Simulation summary

DFT (r2SCAN) gives a FeNbGe2(100) slab [P4/nmm] (3.6 Å film) a magnetization M of 0.5 μB per atom.

DFT-PBEsol predicts that Zr5FeZn4 [P4/mmm] has a magnetization M of 0.0 μB per atom.

DFT-PBEsol predicts that NbCo3 [Fmmm] has a magnetization M of 0.5 μB per atom. As measured, NbCo3 (C15, Fd-3m) has a saturation moment per atom of 0.128 μB.

BEEF-vdW predicts that a VMnFeGa(110) slab [F-43m] (8.0 Å film) (remark: doubtful) has a magnetization M of 0.8 μB per atom.

BEEF-vdW gives EuMg2Si2 [Fmmm] a magnetization M of 1.4 μB per atom.

hybrid DFT (HSE06) gives a Pt2Ni5(001) slab [C2/m] (17.0 Å film) (remark: doubtful: the cells may be in different spin or electronic states, so their differences needn't come from the stated change) a magnetization M of 0.8 μB per atom.

DFT-PBEsol gives FePt2Au3 [Cm] a magnetization M of 0.6 μB per atom.

optB88-vdW gives a (100) film of Fe10Si (about 10 Å thick, with Ni for the outermost Fe) a magnetization M of 2.0 μB per atom.